Calculated properties

Compound & experiment & Method & Stiffness matrix element C33 [GPa] & Stiffness matrix element C44 [GPa] & Stiffness matrix element C66 [GPa] \\
\hline
calcite (calcium carbonate) & C33 83.1 GPa (calcite, single crystal, 298 K), C44 33.5 GPa (calcite), C66 43.7 GPa (calcite, single crystal) & HSE06 hybrid DFT & 87.9 & 34.7 & 46.9 \\